DFT results

| Compound | Space group | System | Functional | Result |
|---|---|---|---|---|
| tetragonal platinum(II) sulfide (PtS) | #131 | - | DFT-PBEsol | bulk modulus 149 GPa |
| LiGaSeS | I212121 | +0.75% biaxial strain in the (001) plane | DFT-r2SCAN | lowest optical phonon at the zone centre (negative if imaginary) 91.05 cm⁻¹; mean electronic relative permittivity 4.953; long-wavelength refractive index (mean over directions) 2.225 |